DFT results

GaPO4 (C2221), (110) surface, 9.9 Å film
functional: PBEsol
electron affinity (EA): 4.2 eV

rhombohedral Al4C3 (R-3m), neutral C interstitial, 28-atom cell, C-rich
functional: RPBE
remark: doubtful: it includes the strain energy of another functional's geometry
formation enthalpy: 4.0 eV

Ta$_2$CrSi$_6$(001) surface (C222), d$_{slab}$ = 12.9 Å
functional: r2SCAN+rVV10
remark: doubtful
DOS within ~0.2 eV of E$_F$: 0.554 states/eV per atom

TiPdGe(10$\bar{1}$0) surface (P$\bar{6}$2m), d$_{slab}$ = 13.2 Å
functional: r²SCAN
γ$_{surf}$: 1.7 J/m2

PdP2 (C2/c)
functional: PET-OMAD-S+D3(BJ) (machine-learned potential)
formation energy: -0.5 eV/atom

Co3Pd2 (C2/m), (001) surface, 4.1 Å film
functional: PBEsol
DOS within ~0.2 eV of E$_F$: 1.353 states/eV per atom
spin polarization ratio near the Fermi energy: -78.10 %
maximum local spin moment: 1.943 μ_B

PtPdS$_4$ (P2/m)
functional: PBE+D3(BJ)
mean interlayer spacing ⟨d⟩: 4.541 Å

1T-tin(IV) selenide, two-dimensional (2D) nanosheet, 2 monolayers
functional: r2SCAN+rVV10
electron affinity (EA): 5.4 eV
experiment: SnSe2 (P-3m1): electron affinity = 5.18 eV (n-type)

LaYAg2W4O16 (C2)
functional: vdW-DF-cx
remark: doubtful
reciprocal of the direction-averaged inverse hole effective mass: 2.581 m0

Li$_3$Cd (Fm$\bar{3}$m)
functional: PBE+D3
DOS within ~0.2 eV of E$_F$: 0.431 states/eV per atom
average band velocity magnitude at E$_F$: 8.094 10⁵ m/s

ZrTaIr2Si2 (Pmn21), (100) surface, 5.8 Å film
functional: PBEsol
DOS within ~0.2 eV of E$_F$: 0.865 states/eV per atom

W4Cr (R-3m), (0001) surface, 4.5 Å film
functional: PW91
work function φ: 3.9 eV

Ta$_2$NbRu$_3$ (P4/mmm)
functional: PBEsol
elastic stiffness coefficient c$_{33}$: 348.9 GPa
elastic stiffness coefficient c$_{44}$: 75.78 GPa
Hill-averaged Poisson ratio: 0.353
polycrystalline P-wave velocity: 5.141 km/s
shear sound speed (polycrystalline): 2.449 km/s
elastic-constant Debye temperature T$_D$: 328.4 K

3R-tungsten disulphide, two-dimensional (2D) nanosheet, 3 monolayers
functional: rev-vdW-DF2
CBM effective mass: 0.66 m0

MgCd2ZnS4 (P3m1)
functional: PBEsol
reciprocal of the direction-averaged inverse hole effective mass: 0.476 m0
polycrystalline shear modulus in the Voigt-Reuss-Hill approximation: 19.66 GPa
Young's modulus (Voigt–Reuss–Hill average): 53.41 GPa
elastic stiffness coefficient c$_{11}$: 88.76 GPa
elastic stiffness coefficient c$_{12}$: 50.82 GPa

niobium phosphide (NbP) (I4$_1$md)
functional: PBE
cell volume per atom: 16 Å3/atom